amorphous Ta2O5 surface with an OH density of 4.7 nm⁻², reaction O-H* + Mo(cht)(CO)3 → O-Mo(CO)3(cht·H)* (Mo(cht)(CO)3 = tricarbonyl(cycloheptatriene)molybdenum), 1.27 nm² cell | r2SCAN+rVV10 (remark: not checked against measurements; one patch of a glass that a learned potential made; the slab has a lower form) | reaction energy from the separated reactants to the adsorbed products: -0.94 eV
gallium monoarsenide, point defect Sn_As, charge -1, no free-carrier scattering, 1e20 defects/cm³ | PBEsol (partly with r2SCAN force constants) + T-matrix and Boltzmann transport (remark: the same calculation in r2SCAN missed its lab check on dopants that give free carriers) | average phonon-defect relaxation rate 1/τ at 0.5 THz, mass mismatch only: 0.0055 ns⁻¹ | average phonon-defect relaxation rate 1/τ at 1 THz, mass mismatch only: 0.12 ns⁻¹ | average phonon-defect relaxation rate 1/τ at 1.5 THz, mass mismatch only: 1.5 ns⁻¹ | average phonon-defect relaxation rate 1/τ at 2 THz, mass mismatch only: 8.5 ns⁻¹ | average phonon-defect relaxation rate 1/τ at 3 THz, mass mismatch only: 4.9 ns⁻¹ | average phonon-defect relaxation rate 1/τ at 4 THz, mass mismatch only: 3.4 ns⁻¹
gallium mononitride, point defect Ru_i, charge +2, atom: Ru with 6 N at 2.21 to 2.25 Å and 6 Ga at 2.30 to 2.73 Å, part of the defect | HSE06 ΔSCF on r2SCAN geometries (remark: such values missed their lab check, which had only other elements) | Ru 3d XPS chemical shift vs. Ru on the Ga site (q = +1): -0.84 eV
Co (Fm-3m), C migration by the interstitial mechanism, ferromagnetic | r2SCAN on rescaled RPBE geometries (remark: the same calculation in RPBE missed its lab check on diffusivities; this functional tends to overestimate metals' moments) | classical energy barrier to three-dimensional migration (no ZPE): 1.65 eV | Em for 3D diffusion (incl. RPBE ZPE): 1.61 eV
wurtzite AlN (P63mc), H on N's site, charge -1, 1 unpaired electron, H relaxed off the site, like an interstitial beside a vacancy, no free-carrier scattering, 1e20 defects/cm³, 300 K, relaxation-time approximation | r2SCAN + T-matrix and Boltzmann transport (remark: this method missed its lab check on dopants that give free carriers; the defect's scattering is probably a little low; leaves out scattering by the defect's spin or reorientation; the change in the bonds probably reaches beyond the atoms calculated) | upper cutoff frequency for 50% of the cumulative phonon thermal conductivity: 5.5 THz | phonon mean free path at 50% cumulative thermal conductivity: 63 nm
thermal ALD of TaSi2 on Si-terminated TaSi2(10-12) from TaBr5, then SiH3N(CH3)2, doses: 10 Pa for 2 s then 100 Pa for 10 s, with 5 s purges | a mean-field microkinetic model on optB88-vdW//rev-vdW-DF2 (worse than guessing on published processes) (remark: this model missed its lab check; some by-products' volatility is assumed; saturation is unsure, as dense layers rebuild the surface; no growth of TaSi2, with solid C favoured; that may be false, as this functional puts deposition too far uphill; the amount may depend on the film's assumed reach) | net per-cycle Si growth at 400 °C: -0.24 atoms/nm² | net per-cycle Ta growth at 400 °C: -0.12 atoms/nm²
solution-phase Si–F scission by NH3 (halogen-etched silicon model cluster Si(SiH3)3–F, water as solvent), 3 further explicit waters, etchant at 1 mol/L, associative path | LC-ωPBE-D3(BJ)/SMD//B3LYP-D4 (remark: this method missed its lab check) | G_rel of the reactant complex (RC) at 25 °C, with the infinitely separated reactants set to zero: 26.8 kJ mol⁻¹ | ΔG‡(TS1) vs. separated reactants (Si–N formation, 25 °C): 49.5 kJ mol⁻¹ | ΔG of the adduct intermediate with respect to the separate reactants at 25 °C: 22.5 kJ mol⁻¹ | ΔG(isolated reactants → transition state 2) for cleavage of the Si–F bond at 25 °C: 73.2 kJ mol⁻¹ | free energy of the product complex with respect to the isolated reactants at 25 °C: 48.8 kJ mol⁻¹
amorphous InGaZnO4 cooled from the melt at 3 K/ps, In atom (neighbours O at 2.10, 2.16, 2.19, 2.25, 2.25 and 2.43 Å; nearest metal In at 3.10 Å; 2.49 Å from the defect) at interstitial H (charge 0; as H on metal; nearest metals Zn at 1.8 Å, Zn at 1.9 Å, In at 2.5 Å, Ga at 2.8 Å and Zn at 3.4 Å) | HSE06 on r2SCAN geometries (remark: a learned potential made the glass; the structure isn't a minimum in HSE06; this form is never the stable one in HSE06) | l = 0 component of the spin population in the atom's PAW augmentation sphere: -0.004 electrons | p spin population ρp inside the atom's PAW sphere: -0.004 electrons | d component of the site-projected spin magnetisation (PAW sphere): 0.000 electrons
cubic titanium(IV) carbide (Fm-3m), one B atom captured by the C monovacancy, B next to 6 Ti | r2SCAN meta-GGA (remark: not checked against measurements) | Eb of interstitial B to the vacancy (no ZPE, Eb > 0 for attraction): 1.48 eV | binding energy Eb between the vacancy and the B interstitial (zero-point vibrations included, positive if binding is favourable): 1.50 eV
H loss from NH3* to give NH2* and H* on the Si-terminated (10-11) facet of hexagonal-phase MoSi2 | RPBE//rev-vdW-DF2 (remark: not checked against measurements) | reaction energy for separately adsorbed reactants and products: -0.54 eV
clean (0001) facet of Ru, inhibitor layer of iodoethane (bound by EtI → C2H4* + I* + ½ H2), 1.57 nm² cell | r2SCAN+rVV10 (remark: this method missed its lab check on layers' densities and losses; the first product reacted further) | ΔE_rxn per added molecule, 0 → 0.6 nm⁻²: -3.25 eV | ΔE_rxn per added molecule, 0.6 → 1.3 nm⁻²: -3.15 eV | ΔE_rxn per added molecule, 1.3 → 1.9 nm⁻²: -3.05 eV | ΔE_rxn per added molecule, 1.9 → 2.5 nm⁻²: -3.04 eV | ΔE_rxn per added molecule, 2.5 → 3.2 nm⁻²: -0.77 eV
wurtzite GaN with Sc on 33.3% of the cation sites, with the dopants filling adjacent basal planes in turn, stress-free, Ga32Sc16N48 cell | r2SCAN meta-GGA (remark: not checked against measurements) | longitudinal acoustic velocity along c (open circuit): 7.65 km/s
amorphous In-Zn mixed oxide with a molar In-to-Zn ratio of 2:1, O vacancy (charge +1; the missing O was bonded to 1 In and 2 Zn; nearest metals Zn at 1.8 Å, In at 2.1 Å, Zn at 2.5 Å, In at 3.5 Å and In at 3.5 Å) | r2SCAN meta-GGA (remark: not checked against measurements; a learned potential made the glass; this form is never the stable one in HSE06) | rms width of the whole ESR spectrum from In, Ga and H hyperfine coupling: 235.1 mT | RMS field spread σB of the whole In, Ga and H EPR hyperfine pattern about its center of gravity (largest single-nucleus contribution excluded): 5.9 mT | normalized participation ratio of the spin density (~170-atom cell): 0.048
clean (110) facet of W, reaction Mo(CO)6 → Mo(CO)5* + CO* at a full inhibitor layer of iodoethane (bound by EtI → C2H4* + I* + ½ H2; 2.7 per nm²), less one molecule per cell,, 1.48 nm² cell, gas at 10 Pa | transition-state theory on rev-vdW-DF2//r2SCAN+rVV10 (remark: not checked against measurements; an upper limit; the inhibitors move aside, over an unknown barrier; the reference layer relaxed to a lower form; with estimated vibrations) | log10 of the reaction probability per impingement at T = 250 °C: 0.0
gaseous CFBr2I, name: dibromofluoroiodomethane | ωB97X-D3(BJ) | C–F distance: 1.345 Å | C–Br distance (center to ligand): 1.922 Å | C–I distance: 2.126 Å | angle subtended at C by two Br atoms: 110 ° | angle between the C–Br and C–F bonds: 108 ° | angle between the C–Br and C–I bonds: 111 °
the reactant complex of the gas-phase abstraction Ir(MeCp)(cod) + CH3 → Ir(cyclo[CH2CH2CHCHCH2CHCHCH])(MeCp) + CH4, doublet; cod: 1,5-cyclooctadiene | ωB97X-D3(BJ) | C-H internuclear distance for the bond broken in going from reactants to products: 1.10 Å | Mayer bond order of the reaction's scissile C–H bond: 0.94 | C–H separation for the bond created by the reaction: 3.02 Å | Mayer bond order of the C–H bond formed in the reaction: 0.00
gaseous dmbd, name: 2,3-dimethyl-1,3-butadiene | ωB97M-V//ωB97X-D3(BJ) | C 2p component of the MO emptied upon vertical ionization: 96 % | RMS radius of the orbital vacated by vertical ionization: 2.0 Å
(Mg, Hf) co-doped layered hexagonal Al0.67Sc0.33N with 2.08% Mg and 2.08% Hf on the cation sites, layers held flat, stress-free, one quasi-random Al30Sc16HfMgN48 cell | HSE06 on r2SCAN+rVV10 geometries (remark: not checked against measurements) | energy above the wurtzite phase: 61.1 meV per formula unit
Si(100)-(2×1), with one H on each dimer atom, etch step H2O2(g) → H2O (near the surface, with no covalent bond to it) + O (on the site's own Si and its neighbour Si), with the surface's Si-Si (the named bond) parted (the first reaction of H2O2 near the Si-Si dimer bond of (*O)(*Si)(*SiH)SiH; O inserted in one of its back bonds), 1.18 nm² cell | r2SCAN+rVV10 (remark: not checked against measurements) | adsorption energy before reaction (negative if bound): -0.37 eV | E(product) − E(separated reactants): -5.82 eV
clean C54 TiSi2(001) surface, surface Ti atom (bonded to 8 Si, and to Cl and Ti of the adsorbate; level with the adsorbate-free surface's top heavy atom; one of 2 alike) beside reacted TiCl4 (split into Cl3Ti (on Si and Ti) and Cl (on Ti)), coverage 0.64 per nm² | r2SCAN+rVV10 (remark: the thin slab distorts; the surface is metastable, as it has a lower form; other products may be lower) | distance from Ti to its nearest bonded Si neighbour: 2.58 Å | Ti-Si bond length (max): 2.93 Å | Ti–Cl bond length to the adsorbate: 2.47 Å | Ti–Ti bond length to the adsorbate: 3.09 Å
gas-phase reaction Ge(SMe)4 → Ge(SMe)3 + SMe | ωB97M-V//PBE0-D3(BJ) (remark: not checked against measurements) | bond dissociation enthalpy (BDE) at 298 K: 300.6 kJ mol⁻¹ | reaction Gibbs free energy at 298 K and 1 bar: 244 kJ mol⁻¹ | reaction Gibbs free energy at 500 K and 1 bar: 203 kJ mol⁻¹ | reaction Gibbs free energy at 700 K and 1 bar: 163 kJ mol⁻¹
polar orthorhombic (Pca21) HfO2 with Ba on 9.38% of the cation sites and compensating vacancies on 4.69% of the O sites, stress-free, one quasi-random Hf29Ba3O61 cell, single domain, axis 1 the long one and 3 along the polarization as counted from fluorite | GGA-PBEsol (remark: not checked against measurements; a more distorted form of the stress-free polar phase is lower) | elastic constant C11: 303 GPa | elastic constant C22: 298 GPa | elastic constant C33: 295 GPa | elastic constant C23: 98 GPa | elastic constant C13: 94 GPa | elastic constant C12: 116 GPa
tetragonal tungsten silicide (I4/mmm), Sn_i diffusion | optB86b-vdW on r2SCAN geometries (remark: not checked against measurements; a lower, disordered structure isn't counted) | activation energy for migration within the (001) plane: 2.24 eV | upper bound on the 3D migration barrier: 3.47 eV
transition state for H diffusion into Rh(100), 1.7 H atoms/nm², between its most stable site up to 2.15 Å deep and that 2.15 to 4.3 Å deep | rev-vdW-DF2 | H vib. freq. (fixed host, lower of 2 modes ⊥ to path): 1537 cm^-1 | H vibrational frequency (higher of two transverse modes, frozen lattice): 1610 cm^-1